Simulation summary

HSE06+D3 run on silicon tetrafluoride (SiF4) in C2/c, no. 15 finished: mass per unit volume = 2.288 g/cm^3, mean nearest-neighbour distance = 1.564 Å, lattice angle β of the conventional cell = 117.0 degrees, Si-site bond length averaged over the 4 nearest neighbours = 1.564 Å [experimental value: SiF4 (phase not stated): density 2.133 g/cm³ (90 K)]
r2SCAN+D3(BJ) run on niobium diselenide (NbSe2) in Pa-3, no. 205 finished: mean density of states in a window of roughly ±0.4 eV centred on E_F = 1.047 states/eV per atom, G_H = 34.78 GPa, VRH Young's modulus = 94.27 GPa, energy relative to the 1T phase = 409.9 meV/atom, Poisson's ratio (Voigt–Reuss–Hill average) = 0.355, aggregate compressional wave velocity V_P = 4.892 km s⁻¹
HSE06 run on Nb3TiC2Ge2 in P3m1 (remark: without LO-TO splitting) finished: highest-frequency Γ mode without LO–TO splitting = 654 cm⁻¹
PET-OMat-S (machine-learned potential) run on Ba6Mo2N6O in R-3 (remark: without LO-TO splitting) finished: highest-frequency Γ mode without LO–TO splitting = 799 cm⁻¹